Formula; Symmetry; Case; Theory; Result
Zr3Ta3Mo2Si4; Amm2, no. 38; [100], [001] shear strain component = +1.2%; MACE-MPA-0 (machine-learned potential); "E_strained − E_unstrained 0.835 meV per atom; τ 1.337 GPa"
CdZnTe2; Pmn21, no. 31; biaxial ε∥ = -1%, (001) plane; MACE-MPA-0 (machine-learned potential); "E_strained − E_unstrained 1.714 meV per atom; mean biaxial stress (tension positive) -0.837 GPa"
PbCd6HgSe8; Pm; +0.5% biaxial strain in the (001) plane; PBEsol; "E_strained − E_unstrained 0.196 meV per atom; mean biaxial stress (tension positive) 0.312 GPa"
LiBiTi2O6; Pmm2, no. 25; +1.2% [100] uniaxial strain; SevenNet-0 (machine-learned potential); "E_strained − E_unstrained 0.577 meV per atom; longitudinal stress in uniaxial tension (+) or compression (−) 1.130 GPa"
VNbO4; Cmmm, no. 65; uniaxial ε_[100] = -3%, ε⊥ = 0; CHGNet 0.3.0 (machine-learned potential); "E_strained − E_unstrained 12.34 meV per atom; longitudinal stress in uniaxial tension (+) or compression (−) -12.55 GPa"
InBi3Te3; R3m, no. 160; biaxial ε∥ = +1%, (0001) plane; GFN1-xTB (tight binding); "E_strained − E_unstrained 0.598 meV per atom; mean biaxial stress (tension positive) 0.448 GPa"
CsNaCl2; R-3m, no. 166; biaxial ε∥ = -1.5%, (0001) plane; LDA; "E_strained − E_unstrained 1.136 meV per atom; mean biaxial stress (tension positive) -0.432 GPa"
Sn3CGe2; I-4m2, no. 119; +4.5% [110] uniaxial strain; PET-OMAD-S (machine-learned potential); "E_strained − E_unstrained 9.193 meV per atom; longitudinal stress in uniaxial tension (+) or compression (−) 2.910 GPa"